Calculated properties

We ran LAK on Pb substituting for Sn in Nb6IrSn in Pm-3 (1 in 4) (remark: doubtful: it includes the strain energy of another functional's geometry) and found that its ΔE_sub is 1.4 eV.
When the (110) face of chalcopyrite CuBSe₂ in I-42d (9.3 Å film) is calculated with DFT-r2SCAN, the ionization energy is 5.3 eV.
We ran DFT-r2SCAN on Se substituting for Ga (site 2 of 2) in monoclinic Ga2S3 in Cc (8.33% Se) and found that its unit-cell parameter a is 11.31 Å, its unit-cell parameter b is 6.565 Å, its unit-cell parameter c is 7.100 Å, its average distance from the impurity site to the 4 nearest atoms is 2.575 Å and its change in average atomic volume is 3.423 %.
We ran r2SCAN+rVV10 on a Bi_Hg center (site 2 of 2) in MgHgZnS₃ in P3m1 (1 in 8) (remark: doubtful) and found that its net spin magnetisation per cell is 0.462 μ_B and its largest on-site spin moment is 0.031 μ_B.